AlGeS in R-3m, holes
functional: HSE06 + spin-orbit coupling
Seebeck coefficient at 300 K (doping 1e+18 per cm³): 397 μV/K
Seebeck coefficient at 300 K (doping 1e+19 per cm³): 202 μV/K
Seebeck coefficient at 300 K (doping 1e+20 per cm³): 54 μV/K

BaGeS2 in P21/c, hole carriers
functional: r2SCAN + spin-orbit coupling
Seebeck coefficient at 300 K (doping 1e+18 per cm³): 559 μV/K
Seebeck coefficient at 300 K (doping 1e+19 per cm³): 361 μV/K
Seebeck coefficient at 300 K (doping 1e+20 per cm³): 170 μV/K
Seebeck coefficient at 300 K (doping 1e+21 per cm³): 45 μV/K